| Compound | Space group | Functional | Remark | top zone-centre optical mode [cm-1] |
|---|---|---|---|---|
| CuSnAsTe | R3m, rhombohedral | PBEsol | without LO-TO splitting | 223 |
| K3Au3H4F2 | Cm, monoclinic | PBEsol | without LO-TO splitting | 2258 |